Relaxed structures from a DFT study of N on O's site next to Si on Al's site in Al2O3 (C2/m); at a 4-fold site of O

They can include metastable forms, forms that only their symmetry keeps from distorting, and reference structures, such as a clean host or a free molecule. Many lattices were held, and may come from another functional. Learned potentials proposed many of the starting structures, and made any amorphous part.

A supercell with the defect (39 Al, 1 N, 59 O and 1 Si atoms), relaxed in r2SCAN:
100
Lattice="4.5511 -7.275 5.4425 -4.5511 -7.275 -5.4425 2.7066 0 -10.9108" pbc="T T T"
Al -1.172 -7.279 -14.735
O -0.771 -7.274 -13.032
Al -1.091 -8.733 -11.896
Al -1.086 -5.82 -11.902
N 0.799 -11.639 -11.33
O 0.748 -8.707 -11.282
O 0.747 -5.817 -11.274
O 0.747 -2.911 -11.274
O -1.243 -7.265 -10.537
Al 0.609 -10.218 -9.957
Al 0.59 -7.285 -9.915
Al 0.588 -4.364 -9.913
O 2.457 -13.104 -9.586
O 2.457 -10.174 -9.586
O 2.432 -7.283 -9.605
O 2.426 -4.364 -9.604
O 2.432 -1.446 -9.606
Al 3.373 -11.639 -9.302
Al 3.38 -8.724 -9.292
Al -2.53 -7.273 -9.293
Al 3.35 -5.823 -9.31
Al 3.35 -2.905 -9.31
O 0.264 -11.639 -8.761
O 0.28 -8.742 -8.789
O 0.286 -5.823 -8.773
O 0.286 -2.906 -8.773
O 3.778 -11.639 -7.594
O 3.78 -8.729 -7.588
O -2.146 -7.258 -7.577
O 3.746 -5.845 -7.617
O 3.746 -2.883 -7.617
Al 0.677 -11.639 -7.061
Al 0.681 -8.737 -7.084
Al 0.709 -5.818 -7.069
Al 0.71 -2.911 -7.068
O 1.618 -13.09 -6.77
O 1.618 -10.188 -6.77
O 1.617 -7.288 -6.778
O 1.642 -4.364 -6.779
O 1.617 -1.44 -6.778
Al 3.465 -10.184 -6.459
Al 3.459 -7.271 -6.453
Al 3.516 -4.364 -6.481
Al -2.439 -8.722 -6.444
Al -2.406 -5.806 -6.441
O -0.605 -11.639 -5.769
O -0.608 -8.727 -5.819
O 5.3 -7.296 -5.839
O -0.591 -5.817 -5.816
O -0.591 -2.911 -5.816
O 3.311 -11.639 -5.094
O 3.308 -8.739 -5.094
O -2.595 -7.263 -5.092
O 3.301 -5.843 -5.102
O 3.301 -2.886 -5.102
Al -0.755 -10.169 -4.454
Al 5.141 -8.719 -4.472
Al -0.75 -7.269 -4.458
Al 5.16 -5.786 -4.514
Al -0.742 -4.365 -4.447
O 1.076 -13.09 -4.122
O 1.076 -10.188 -4.122
O 1.084 -7.273 -4.122
O 1.092 -4.364 -4.118
O 1.084 -1.455 -4.122
Al 2.026 -11.639 -3.847
Al 2.02 -8.73 -3.85
Al 2.037 -5.82 -3.842
Al 2.037 -2.908 -3.842
O -1.068 -8.73 -3.32
O 4.832 -7.262 -3.346
O -1.071 -5.82 -3.319
O -1.071 -2.909 -3.319
O -1.039 -11.64 -3.208
O 2.444 -11.639 -2.142
O 2.405 -8.746 -2.134
O 2.425 -5.821 -2.124
O 2.426 -2.908 -2.124
Si -0.693 -11.64 -1.571
Al -0.682 -8.743 -1.612
Al 5.233 -7.266 -1.641
Al -0.668 -5.826 -1.609
Al -0.669 -2.904 -1.609
O 0.246 -13.012 -1.371
O 0.246 -10.267 -1.371
O 0.271 -7.292 -1.327
O 0.27 -4.365 -1.324
O 0.271 -1.437 -1.327
Al 2.145 -10.198 -0.998
Al 2.112 -7.282 -1.001
Al 2.107 -4.364 -0.991
O 3.944 -7.276 -0.376
O 1.964 -11.639 0.349
O 1.956 -8.741 0.351
O 1.965 -5.811 0.38
O 1.964 -2.919 0.38
Al 3.801 -8.735 0.985
Al 3.796 -5.835 0.988
O 3.484 -7.274 2.122
Al 3.869 -7.262 3.831

A supercell with the defect (39 Al, 1 N, 59 O and 1 Si atoms), relaxed in HSE06:
100
Lattice="4.5511 -7.275 5.4425 -4.5511 -7.275 -5.4425 2.7066 0 -10.9108" pbc="T T T"
Al -1.173 -7.279 -14.735
O -0.775 -7.274 -13.03
Al -1.092 -8.733 -11.896
Al -1.086 -5.82 -11.902
N 0.797 -11.639 -11.331
O 0.748 -8.707 -11.284
O 0.747 -5.817 -11.277
O 0.747 -2.912 -11.277
O -1.243 -7.264 -10.534
Al 0.61 -10.219 -9.958
Al 0.591 -7.285 -9.915
Al 0.59 -4.364 -9.913
O 2.459 -13.104 -9.587
O 2.458 -10.175 -9.587
O 2.434 -7.283 -9.606
O 2.428 -4.364 -9.604
O 2.434 -1.446 -9.607
Al 3.371 -11.639 -9.302
Al 3.378 -8.725 -9.291
Al -2.533 -7.272 -9.292
Al 3.349 -5.824 -9.309
Al 3.349 -2.905 -9.31
O 0.268 -11.639 -8.761
O 0.285 -8.742 -8.79
O 0.291 -5.823 -8.774
O 0.292 -2.905 -8.774
O 3.774 -11.639 -7.593
O 3.776 -8.729 -7.588
O -2.152 -7.256 -7.576
O 3.742 -5.845 -7.616
O 3.742 -2.883 -7.616
Al 0.679 -11.639 -7.062
Al 0.684 -8.737 -7.085
Al 0.712 -5.818 -7.069
Al 0.712 -2.91 -7.069
O 1.617 -13.09 -6.769
O 1.617 -10.188 -6.769
O 1.616 -7.289 -6.777
O 1.641 -4.364 -6.778
O 1.616 -1.44 -6.777
Al 3.465 -10.184 -6.459
Al 3.459 -7.271 -6.453
Al 3.517 -4.364 -6.481
Al -2.44 -8.721 -6.444
Al -2.406 -5.805 -6.441
O -0.606 -11.639 -5.771
O -0.609 -8.727 -5.822
O 5.299 -7.297 -5.842
O -0.59 -5.817 -5.818
O -0.59 -2.912 -5.818
O 3.311 -11.639 -5.091
O 3.308 -8.739 -5.091
O -2.594 -7.263 -5.09
O 3.301 -5.844 -5.099
O 3.301 -2.885 -5.099
Al -0.755 -10.168 -4.455
Al 5.142 -8.719 -4.472
Al -0.749 -7.268 -4.458
Al 5.161 -5.784 -4.515
Al -0.741 -4.364 -4.447
O 1.076 -13.09 -4.123
O 1.076 -10.188 -4.123
O 1.085 -7.273 -4.122
O 1.093 -4.364 -4.118
O 1.085 -1.455 -4.122
Al 2.024 -11.639 -3.847
Al 2.018 -8.731 -3.849
Al 2.036 -5.821 -3.842
Al 2.036 -2.908 -3.842
O -1.063 -8.73 -3.322
O 4.837 -7.261 -3.347
O -1.067 -5.82 -3.319
O -1.066 -2.909 -3.32
O -1.037 -11.639 -3.206
O 2.441 -11.639 -2.141
O 2.399 -8.748 -2.134
O 2.421 -5.821 -2.123
O 2.421 -2.907 -2.123
Si -0.693 -11.639 -1.572
Al -0.682 -8.744 -1.613
Al 5.235 -7.266 -1.642
Al -0.666 -5.826 -1.609
Al -0.666 -2.903 -1.609
O 0.242 -13.01 -1.371
O 0.242 -10.269 -1.37
O 0.269 -7.293 -1.326
O 0.269 -4.364 -1.323
O 0.269 -1.436 -1.327
Al 2.146 -10.199 -0.998
Al 2.111 -7.283 -1.001
Al 2.106 -4.364 -0.992
O 3.943 -7.277 -0.379
O 1.965 -11.639 0.351
O 1.957 -8.741 0.353
O 1.965 -5.811 0.382
O 1.965 -2.918 0.382
Al 3.802 -8.735 0.985
Al 3.796 -5.835 0.988
O 3.487 -7.274 2.121
Al 3.869 -7.26 3.83

A supercell with the defect (39 Al, 1 N, 59 O and 1 Si atoms), relaxed in PBEsol:
100
Lattice="4.5511 -7.275 5.4425 -4.5511 -7.275 -5.4425 2.7066 0 -10.9108" pbc="T T T"
Al -1.166 -7.279 -14.733
O -0.75 -7.274 -13.029
Al -1.09 -8.732 -11.897
Al -1.085 -5.819 -11.902
N 0.8 -11.639 -11.322
O 0.75 -8.708 -11.273
O 0.748 -5.817 -11.266
O 0.748 -2.911 -11.266
O -1.245 -7.265 -10.546
Al 0.607 -10.217 -9.957
Al 0.587 -7.284 -9.915
Al 0.585 -4.364 -9.913
O 2.453 -13.104 -9.582
O 2.452 -10.174 -9.582
O 2.428 -7.285 -9.603
O 2.421 -4.365 -9.602
O 2.427 -1.444 -9.604
Al 3.377 -11.639 -9.301
Al 3.386 -8.725 -9.289
Al -2.526 -7.274 -9.291
Al 3.352 -5.824 -9.309
Al 3.352 -2.905 -9.309
O 0.242 -11.639 -8.765
O 0.259 -8.743 -8.792
O 0.267 -5.823 -8.775
O 0.267 -2.906 -8.775
O 3.798 -11.639 -7.591
O 3.801 -8.729 -7.585
O -2.128 -7.259 -7.575
O 3.765 -5.846 -7.615
O 3.764 -2.883 -7.615
Al 0.67 -11.639 -7.064
Al 0.675 -8.738 -7.087
Al 0.706 -5.818 -7.07
Al 0.706 -2.911 -7.07
O 1.621 -13.09 -6.774
O 1.621 -10.188 -6.774
O 1.62 -7.29 -6.782
O 1.647 -4.364 -6.782
O 1.62 -1.439 -6.782
Al 3.466 -10.184 -6.459
Al 3.461 -7.271 -6.453
Al 3.518 -4.364 -6.479
Al -2.438 -8.723 -6.442
Al -2.404 -5.806 -6.441
O -0.604 -11.639 -5.762
O -0.606 -8.727 -5.811
O 5.301 -7.295 -5.83
O -0.588 -5.817 -5.808
O -0.588 -2.912 -5.809
O 3.309 -11.639 -5.103
O 3.306 -8.739 -5.102
O -2.597 -7.263 -5.099
O 3.299 -5.842 -5.111
O 3.299 -2.887 -5.111
Al -0.756 -10.169 -4.454
Al 5.138 -8.72 -4.472
Al -0.751 -7.268 -4.458
Al 5.158 -5.787 -4.514
Al -0.744 -4.364 -4.448
O 1.074 -13.091 -4.119
O 1.074 -10.187 -4.12
O 1.081 -7.271 -4.118
O 1.089 -4.364 -4.114
O 1.081 -1.457 -4.118
Al 2.03 -11.639 -3.845
Al 2.025 -8.729 -3.848
Al 2.043 -5.82 -3.839
Al 2.044 -2.909 -3.84
O -1.085 -8.729 -3.323
O 4.81 -7.26 -3.349
O -1.09 -5.82 -3.321
O -1.091 -2.909 -3.322
O -1.051 -11.639 -3.213
O 2.463 -11.639 -2.139
O 2.423 -8.744 -2.132
O 2.444 -5.82 -2.12
O 2.445 -2.908 -2.12
Si -0.694 -11.639 -1.572
Al -0.686 -8.744 -1.613
Al 5.227 -7.265 -1.644
Al -0.673 -5.826 -1.611
Al -0.674 -2.903 -1.611
O 0.253 -13.013 -1.375
O 0.253 -10.265 -1.375
O 0.274 -7.292 -1.329
O 0.273 -4.364 -1.326
O 0.274 -1.437 -1.329
Al 2.147 -10.197 -0.998
Al 2.113 -7.281 -0.999
Al 2.108 -4.364 -0.991
O 3.945 -7.276 -0.368
O 1.963 -11.639 0.342
O 1.955 -8.741 0.344
O 1.963 -5.81 0.373
O 1.963 -2.918 0.373
Al 3.8 -8.735 0.985
Al 3.795 -5.834 0.989
O 3.466 -7.275 2.12
Al 3.864 -7.26 3.83

A supercell with the defect (39 Al, 1 N, 59 O and 1 Si atoms), relaxed in RPBE:
100
Lattice="4.5511 -7.275 5.4425 -4.5511 -7.275 -5.4425 2.7066 0 -10.9108" pbc="T T T"
Al -1.166 -7.279 -14.733
O -0.735 -7.274 -13.034
Al -1.085 -8.732 -11.902
Al -1.08 -5.819 -11.907
N 0.803 -11.639 -11.318
O 0.754 -8.709 -11.272
O 0.753 -5.817 -11.264
O 0.753 -2.911 -11.264
O -1.25 -7.265 -10.548
Al 0.603 -10.218 -9.954
Al 0.582 -7.285 -9.91
Al 0.58 -4.364 -9.908
O 2.449 -13.104 -9.575
O 2.449 -10.174 -9.575
O 2.424 -7.285 -9.597
O 2.419 -4.364 -9.596
O 2.424 -1.444 -9.598
Al 3.377 -11.639 -9.301
Al 3.385 -8.725 -9.29
Al -2.525 -7.274 -9.291
Al 3.352 -5.824 -9.309
Al 3.352 -2.904 -9.31
O 0.225 -11.639 -8.761
O 0.242 -8.744 -8.787
O 0.25 -5.823 -8.77
O 0.251 -2.906 -8.77
O 3.813 -11.639 -7.597
O 3.817 -8.73 -7.591
O -2.113 -7.259 -7.58
O 3.782 -5.846 -7.621
O 3.781 -2.883 -7.621
Al 0.669 -11.639 -7.065
Al 0.675 -8.738 -7.088
Al 0.706 -5.818 -7.07
Al 0.707 -2.911 -7.07
O 1.623 -13.089 -6.78
O 1.623 -10.189 -6.78
O 1.623 -7.29 -6.788
O 1.65 -4.364 -6.787
O 1.623 -1.438 -6.788
Al 3.47 -10.184 -6.464
Al 3.466 -7.271 -6.459
Al 3.525 -4.364 -6.484
Al -2.433 -8.723 -6.447
Al -2.399 -5.806 -6.445
O -0.599 -11.639 -5.761
O -0.601 -8.726 -5.81
O 5.305 -7.295 -5.829
O -0.583 -5.817 -5.807
O -0.583 -2.912 -5.807
O 3.304 -11.639 -5.104
O 3.301 -8.739 -5.104
O -2.601 -7.262 -5.101
O 3.294 -5.841 -5.113
O 3.294 -2.888 -5.114
Al 5.133 -8.719 -4.467
Al -0.755 -7.268 -4.453
Al 5.154 -5.785 -4.511
Al -0.76 -10.168 -4.45
Al -0.748 -4.364 -4.442
O 1.071 -13.092 -4.115
O 1.071 -10.187 -4.115
O 1.079 -7.271 -4.113
O 1.087 -4.364 -4.109
O 1.079 -1.457 -4.114
Al 2.03 -11.639 -3.846
Al 2.026 -8.729 -3.848
Al 2.045 -5.819 -3.839
Al 2.045 -2.909 -3.84
O -1.1 -8.729 -3.318
O 4.793 -7.26 -3.344
O -1.105 -5.82 -3.316
O -1.105 -2.909 -3.316
O -1.066 -11.639 -3.208
O 2.477 -11.639 -2.144
O 2.439 -8.745 -2.137
O 2.459 -5.82 -2.125
O 2.46 -2.908 -2.125
Si -0.696 -11.639 -1.57
Al -0.687 -8.744 -1.613
Al 5.226 -7.265 -1.645
Al -0.673 -5.826 -1.61
Al -0.674 -2.903 -1.61
O 0.254 -13.014 -1.377
O 0.254 -10.265 -1.377
O 0.277 -7.292 -1.333
O 0.276 -4.364 -1.331
O 0.276 -1.437 -1.334
Al 2.152 -10.197 -1.002
Al 2.118 -7.281 -1.004
Al 2.113 -4.364 -0.995
O 3.95 -7.277 -0.367
O 1.958 -11.639 0.341
O 1.95 -8.741 0.342
O 1.959 -5.81 0.372
O 1.959 -2.918 0.372
Al 3.796 -8.735 0.99
Al 3.791 -5.835 0.993
O 3.451 -7.275 2.125
Al 3.864 -7.261 3.831
